Simulation summary

Crystal; Space group; System; Functional; Remark; Result
MoNbCN; No. 123; -; GGA-PBE; -; "density of states within about 0.2 eV of the Fermi level 0.659 states/eV per atom; mean Fermi velocity 5.087 10⁵ m/s"
In2NP; No. 156; shear strain of +4.5% between the [1-100] and [0001] directions; PET-MAD-S 1.6 (machine-learned potential); without LO-TO splitting; highest zone-center phonon frequency 503 cm-1
Cr2FeCoO6; No. 146; -0.5% biaxial strain parallel to (11-20); SevenNet-0 (machine-learned potential); -; volume 10.2 Å³/atom
Y2AlN3; No. 12; -; r²SCAN; -; volume 13.0 Å³/atom